At the SevenNet-l3i5 (machine-learned potential) level, the Pt5Ru (110) surface (P4/mmm) (thickness t = 7.7 Å) shows a surface energy of 1.75 J/m². At the DFT-LDA level, TaSn2TiSe5S3 (Pm) (remark: doubtful: it includes the strain energy of another functional's geometry) shows an alloy formation enthalpy from the P2/m parent compounds TiSn2TaS8 and TiSn2TaSe8 of -5.106 meV atom⁻¹. According to rVV10, a sheet of TaSnS4 (C2/m) (5 layers) has a N(E) within ~0.2 eV of EF of 0.407 states/eV per atom. At the r²SCAN level, CuV9 (Cmmm) shows a unit cell dimension a of 3.035 Å, a b of 3.968 Å, a unit-cell parameter c of 21.69 Å, a crystallographic density Dx of 6.637 g cm⁻³, a ⟨dNN⟩ of 2.498 Å and a minimum distance between any two atoms of 2.498 Å. At the HSE level, SnAl12In4Sb15 (Imm2) shows a theoretical widest band gap in the vicinity of the Fermi level of 1.253 eV and a theoretical electronic gap between occupied and empty levels of 0.000 eV. At the GGA-PBEsol level, Au substituting for Zn in MgHfZn2 (Fm-3m) (1 in 16) shows a substitution energy E_sub of -1.01 eV. According to MACE-MPA-0 (machine-learned potential), Ir substituting for Co in Fe6CoGe (P4/mmm) (1 in 4) has a substitution energy E_sub of 0.02 eV. According to GGA-PBEsol, Au2Sr2Ge3 (Cmcm) has a min. optical phonon freq. at Γ (imag. as negative) of -26.75 1/cm.